Crystal & Symmetry & Theory & Remark & CsCO–RbCO mixing energy (I4/mmm endmembers as reference) [meV atom⁻¹] \\
\hline
CsRbC₂O₂ & Cmcm & revTPSS & doubtful: it includes the strain energy of another functional's geometry & 6.258 \\